DFT results

[r2SCAN meta-GGA] ZnSe, Fe interstitial defect, charge +1, 3 unpaired electrons: Fe–Se distance (4th to 6th nearest Se atoms) = 2.89 Å, radial spring constant between iron and the 4th to 6th closest selenium atoms = 0.7 eV/Å²